Computed values

[rev-vdW-DF2//r²SCAN+rVV10] initially bare 4H-SiC(11-20), after adsorbing 7.5 I per nm², reaction 1/2 I2(g) → I(surface), 1.07 nm² cell (remark: r2SCAN+rVV10 missed its lab check on metals): average reaction energy from zero to this coverage = -1.12 eV, average reaction energy from 3.7 per nm² to this coverage = -0.75 eV
[harmonic transition-state theory on rev-vdW-DF2] reaction Cu(P(CH3)3)(acac)* + O* → Cu(P(CH3)3)* + CH3C(O)2CHC(CH3)O* on Cu(111), acac: acetylacetonate (remark: this method missed its lab check on barriers; the saddle is only one stage's, and another may be higher; DFT didn't follow the whole path): log₁₀(k_1/s⁻¹), forward step, per site with θ = 1 for each adsorbed reactant, T = 200 °C = 2.8, log₁₀(k_1/s⁻¹), forward step, per site with θ = 1 for each adsorbed reactant, T = 300 °C = 4.2, log₁₀(k_1/s⁻¹), forward step, per site with θ = 1 for each adsorbed reactant, T = 400 °C = 5.2, log10 of the reverse reaction rate per site in s⁻¹ at unit coverages and 300 °C = 11.2
[rev-vdW-DF2] SiO2(101) (α-cristobalite, 4.9 single silanols/nm²), band of the Si-O stretch of OH bonded to Si (mixed with the bend of OH bonded to Si; motion of the slab's own bonds; 6 modes per cell) at the reacting site before the step Mo(CO)6 → Mo(CO)5* + CO, 1.6 nm² supercell: average bond length for the stretching mode = 1.645 Å
[HSE06] cubic La2O3 in Ia-3, point defect Ca_La, Wyckoff 24d, CN = 6 (O), d_avg = 2.45 Å (remark: a charge may not be stable; not checked against measurements): highest stable defect charge state = 2 e